First-principles data

Calculations on the CaAg<sub>2</sub>S<sub>2</sub>(11-20) surface (space group No. 164) (4.1 Å thick layer) with PBEsol yield an electron affinity (EA) of 3.43 eV.
Calculations on Pb5S2I6 (space group C2/m) with r2SCAN yield a computed lowest direct band-gap energy E<sub>dir</sub> of 2.101 eV. Experimentally, it has an optical gap of 2.0 eV (approximate value, reflection spectra).